Computed values

Crystal, Case, Method, Remark, Result
aqueous cleavage of the Sn-O bond of Sn(OH)3-OSn(OH)2CH3 (a cluster model of a tin-oxo resist) by HF2⁻, "3 extra explicit H2O, [etchant] = 1 M, incoming ligand coordinates to the metal first", ωB97M-V/C-PCM//B3LYP-D4, "this method missed its lab check; another path, with a much lower barrier, may be taken instead; the metal has fewer neighbors than in many solids, so may react far more easily than its film; the metal may hold too few waters; ωB97M-V's barriers on metals are below measured ones; forms with a further bridge, which can be much lower, were left out", maximum Gibbs energy rise from the reactants or any minimum to a later transition state at 25 °C 41.2 kJ mol⁻¹; log10 of the pseudo-first-order Eyring rate constant per bond in s⁻¹ at 25 °C and 1 mol/L etchant 5.6
rupture of the silicon–oxygen bond of the low-k organosilicate model compound Si(CH₃)₃-OH by the combined action of HF and H₃O⁺ in an aqueous medium, "3 extra explicit H2O, [preassociated etchant] = 1 M, direct route, no adduct", ωB97M-V/C-PCM//B3LYP-D4, this method missed its lab check, maximum Gibbs energy rise from the reactants or any minimum to a later transition state at 25 °C 53.6 kJ mol⁻¹; base-10 logarithm of the per-bond Eyring rate in s⁻¹ at 25 °C and a pre-associated etchant concentration of 1 mol L⁻¹ 3.4
the aqueous cleavage of the Si-O bond of Si(OH)2-O in the ring Si(OH)2O(Si(OH)2O)2 (a cluster model of strained SiO2) by acid hydrolysis with H3O⁺, "3 further explicit waters, etchant at 1 mol/L, associative path", ωB97M-V/C-PCM//B3LYP-D4, "this method missed its lab check; probably too high, as the hydronium must stay beside the bond", maximum Gibbs energy rise from the reactants or any minimum to a later transition state at 25 °C 84.6 kJ mol⁻¹; log10 of the pseudo-first-order Eyring rate constant per bond in s⁻¹ at 25 °C and 1 mol/L etchant -2.0
"the aqueous cleavage of the Si-N bond of SiH-NH at a corner of the cage Si4(NH)6, whose other corners bear H (a cluster model of silicon nitride) by HF2⁻", "3 further explicit waters, etchant at 1 mol/L, an alternative to the lowest path found, associative path", PBE0-D3(BJ)/SMD//B3LYP-D4, this method missed its lab check; ωB97M-V's Si-N barriers are far below those from measured etch rates, maximum Gibbs energy rise from the reactants or any minimum to a later transition state at 25 °C 49.8 kJ mol⁻¹
the aqueous cleavage of the B-O bond of B(OH)F-OSi(OH)3 (a cluster model of borosilicate glass) by OH⁻, "3 further explicit waters, etchant at 1 mol/L, associative path", ωB97M-V/SMD//B3LYP-D4, this method missed its lab check, maximum Gibbs energy rise from the reactants or any minimum to a later transition state at 25 °C 63.9 kJ mol⁻¹; log10 of the pseudo-first-order Eyring rate constant per bond in s⁻¹ at 25 °C and 1 mol/L etchant 1.6
H₃PO₄-mediated hydrolytic cleavage of the Si–Si bond of the silicon model cluster Si(SiH₃)(OH)₂-SiH₃ in water, "with 3 extra explicit water molecules and 1 M etchant, via an associative route other than the lowest route identified", r²SCAN-D4/SMD//B3LYP-D4, this method missed its lab check, maximum Gibbs energy rise from the reactants or any minimum to a later transition state at 25 °C 88.2 kJ mol⁻¹
wet-etch step in which aqueous OH⁻ breaks the W-O bond of the WO₃ cluster model WO₂(OH)-OWO₂OH, "2 additional explicit water molecules, 1 M etchant, hydrolysis", ωB97M-V/C-PCM//B3LYP-D4, "this method missed its lab check; the metal has fewer neighbors than in many solids, so may react far more easily than its film; the metal may hold too few waters; ωB97M-V's barriers on metals are below measured ones; forms with a further bridge, which can be much lower, were left out", maximum Gibbs energy rise from the reactants or any minimum to a later transition state at 25 °C 0.0 kJ mol⁻¹; log10 of the pseudo-first-order Eyring rate constant per bond in s⁻¹ at 25 °C and 1 mol/L etchant 12.8
aqueous cleavage of the Si-O bond of Si(OH)2-O in the ring Si(OH)2O(Si(OH)2O)3 (a cluster model of SiO2) by water (helped by H3PO4), "extra explicit waters: 3, etchant: 1 M, mechanism: associative", PBE0-D3(BJ)/SMD//B3LYP-D4, this method missed its lab check, maximum Gibbs energy rise from the reactants or any minimum to a later transition state at 25 °C 85.9 kJ mol⁻¹; log10 of the pseudo-first-order Eyring rate constant per bond in s⁻¹ at 25 °C and 1 mol/L etchant -2.3
"Zn-O bond cleavage in Zn(OH)(H₂O)₂-OIn(OH)₂(H₂O) (a cluster model for In, Ga, Zn or Sn oxides such as IGZO or ITO) by HF₂⁻ in aqueous solution", "3 additional explicit water molecules, 1 M etchant, alternative to the lowest pathway found, incoming group binds to the metal first", ωB97M-V/C-PCM//B3LYP-D4, "this method missed its lab check; the metal has fewer neighbors than in many solids, so may react far more easily than its film; the metal may hold too few waters; ωB97M-V's barriers on metals are below measured ones; forms with a further bridge, which can be much lower, were left out", maximum Gibbs energy rise from the reactants or any minimum to a later transition state at 25 °C 38.7 kJ mol⁻¹
aqueous Si-O scission with HCl as the etching species (Si(OH)₂F-OSi(OH)₃ cluster for SiO₂), "3 extra explicit H2O, [preassociated etchant] = 1 M, associative mechanism", ωB97M-V/C-PCM//B3LYP-D4, this method missed its lab check, maximum Gibbs energy rise from the reactants or any minimum to a later transition state at 25 °C 78.4 kJ mol⁻¹; base-10 logarithm of the per-bond Eyring rate in s⁻¹ at 25 °C and a pre-associated etchant concentration of 1 mol L⁻¹ -0.9
cleavage of the Ge–O bond by aqueous F⁻ in the Ge(OH)F₂-OGe(OH)₃ cluster model of GeO₂, "with 3 extra explicit water molecules and 1 M etchant, via an associative route other than the lowest route identified", LC-ωPBE-D3(BJ)/SMD//B3LYP-D4, this method missed its lab check, maximum Gibbs energy rise from the reactants or any minimum to a later transition state at 25 °C 38.3 kJ mol⁻¹
the aqueous cleavage of the Si-Ge bond of SiH(OH)2-GeH3 (a cluster model of SiGe) by water, "3 further explicit waters, in pure water, associative path", r²SCAN-D4/SMD//B3LYP-D4, this method missed its lab check; a lower path may exist; ωB97M-V's barriers for Ge and SiGe are far above those from measured etch rates, maximum Gibbs energy rise from the reactants or any minimum to a later transition state at 25 °C 70.2 kJ mol⁻¹; lg(k/s⁻¹) per bond from Eyring theory in pure H2O at 25 °C 0.5
the aqueous cleavage of the Si-N bond of Si(NH2)2(OH)-NHSiH3 (a cluster model of silicon nitride) by water (helped by NH4⁺), "3 further explicit waters, etchant at 1 mol/L, associative path", PBE0-D3(BJ)/SMD//B3LYP-D4, this method missed its lab check; ωB97M-V's Si-N barriers are far below those from measured etch rates, maximum Gibbs energy rise from the reactants or any minimum to a later transition state at 25 °C 43.6 kJ mol⁻¹; log10 of the pseudo-first-order Eyring rate constant per bond in s⁻¹ at 25 °C and 1 mol/L etchant 5.2
the aqueous cleavage of the Si-N bond of Si(OH)3-NH2 (a cluster model of silicon nitride) by two HF, "3 further explicit waters, etchant at 1 mol/L, its parts already together, associative path", ωB97M-V/SMD//B3LYP-D4, this method missed its lab check; ωB97M-V's Si-N barriers are far below those from measured etch rates, maximum Gibbs energy rise from the reactants or any minimum to a later transition state at 25 °C 16.2 kJ mol⁻¹; base-10 logarithm of the per-bond Eyring rate in s⁻¹ at 25 °C and a pre-associated etchant concentration of 1 mol L⁻¹ 9.9
aqueous-phase oxidative attack of H₂O₂ on the Ge–Ge bond of a Ge(GeH₃)₂F-GeH₃ cluster representing germanium, "microsolvated by 3 additional H2O, c(etchant) = 1 mol/L, oxidation in multiple steps", PBE0-D3(BJ)/SMD//B3LYP-D4, this method missed its lab check; ωB97M-V's barriers for Ge and SiGe are far above those from measured etch rates, maximum Gibbs energy rise from the reactants or any minimum to a later transition state at 25 °C 123.4 kJ mol⁻¹; log10 of the pseudo-first-order Eyring rate constant per bond in s⁻¹ at 25 °C and 1 mol/L etchant -8.8
"aqueous cleavage of the Si-O bond of SiF-O at a corner of the cage Si4O6, whose other corners bear H (a cluster model of SiO2) by H3PO4", "extra explicit waters: 3, etchant: 1 M, mechanism: associative", LC-ωPBE-D3(BJ)/SMD//B3LYP-D4, this method missed its lab check, maximum Gibbs energy rise from the reactants or any minimum to a later transition state at 25 °C 36.7 kJ mol⁻¹; log10 of the pseudo-first-order Eyring rate constant per bond in s⁻¹ at 25 °C and 1 mol/L etchant 6.4
wet-etch step in which aqueous OH⁻ breaks the Si-N bond of the SiCN cluster model Si(CH₃)(OH)₂-NHSiH₃, "extra explicit waters: 3, etchant: 1 M, mechanism: associative", PBE0-D3(BJ)/SMD//B3LYP-D4, this method missed its lab check; ωB97M-V's Si-N barriers are far below those from measured etch rates, maximum Gibbs energy rise from the reactants or any minimum to a later transition state at 25 °C 67.3 kJ mol⁻¹; log10 of the pseudo-first-order Eyring rate constant per bond in s⁻¹ at 25 °C and 1 mol/L etchant 1.0
"Si-O bond breaking by H₂O₂(aq), without O-O scission, in SiO₂ modeled as a Si(OH)₃-OSiH₃ cluster", "with 3 extra explicit water molecules and 1 M etchant, via an associative route other than the lowest route identified", LC-ωPBE-D3(BJ)/SMD//B3LYP-D4, this method missed its lab check, maximum Gibbs energy rise from the reactants or any minimum to a later transition state at 25 °C 95.9 kJ mol⁻¹
the aqueous cleavage of the Si-Si bond of Si(OH)3-SiH3 (a cluster model of silicon) by F⁻ with NH4⁺, "3 further explicit waters, etchant at 1 mol/L, its parts already together, associative path", PBE0-D3(BJ)/SMD//B3LYP-D4, this method missed its lab check, maximum Gibbs energy rise from the reactants or any minimum to a later transition state at 25 °C 56.8 kJ mol⁻¹; base-10 logarithm of the per-bond Eyring rate in s⁻¹ at 25 °C and a pre-associated etchant concentration of 1 mol L⁻¹ 2.8
Si-N cleavage reaction in silicon nitride wet etching by aqueous HF₂⁻ (model cluster Si(NHSiH₃)₂(NH₂)-NH₂), "extra explicit waters: 3, etchant: 1 M, mechanism: associative", ωB97M-V/SMD//B3LYP-D4, this method missed its lab check; ωB97M-V's Si-N barriers are far below those from measured etch rates, maximum Gibbs energy rise from the reactants or any minimum to a later transition state at 25 °C 32.6 kJ mol⁻¹; log10 of the pseudo-first-order Eyring rate constant per bond in s⁻¹ at 25 °C and 1 mol/L etchant 7.1; log_10 of the per-bond second-order Eyring rate constant (M⁻¹ s⁻¹) at 25 °C in the dilute limit 7.1
aqueous cleavage of the Si-O bond of SiH(OH)2-OSiH3 (a cluster model of hydrogen silsesquioxane) by water (helped by H3PO4), "extra explicit waters: 3, etchant: 1 M, mechanism: associative", LC-ωPBE-D3(BJ)/SMD//B3LYP-D4, this method missed its lab check, maximum Gibbs energy rise from the reactants or any minimum to a later transition state at 25 °C 78.3 kJ mol⁻¹; log10 of the pseudo-first-order Eyring rate constant per bond in s⁻¹ at 25 °C and 1 mol/L etchant -0.9
Si-O bond-breaking step in wet etching of SiO₂ (modeled by the Si(OSiH₃)F₂-OSiH₃ cluster) by liquid water, "extra explicit H2O: 3, medium: pure water, mechanism: associative", PBE0-D3(BJ)/SMD//B3LYP-D4, this method missed its lab check, maximum Gibbs energy rise from the reactants or any minimum to a later transition state at 25 °C 48.3 kJ mol⁻¹; lg(k/s⁻¹) per bond from Eyring theory in pure H2O at 25 °C 4.3
the aqueous oxidation of the Si-H bond of Si(GeH3)2(OH)-H (a cluster model of SiGe) by peracetic acid, "3 further explicit waters, etchant at 1 mol/L, multistep oxidation", PBE0-D3(BJ)/SMD//B3LYP-D4, this method missed its lab check, maximum Gibbs energy rise from the reactants or any minimum to a later transition state at 25 °C 84.4 kJ mol⁻¹; log10 of the pseudo-first-order Eyring rate constant per bond in s⁻¹ at 25 °C and 1 mol/L etchant -2.0
the aqueous cleavage of the Si-N bond of Si(NH2)3-NHSi(OH)3 (a cluster model of silicon nitride) by OH⁻, "3 further explicit waters, etchant at 1 mol/L, an alternative to the lowest path found, associative path", ωB97M-V/SMD//B3LYP-D4, this method missed its lab check; ωB97M-V's Si-N barriers are far below those from measured etch rates, maximum Gibbs energy rise from the reactants or any minimum to a later transition state at 25 °C 56.5 kJ mol⁻¹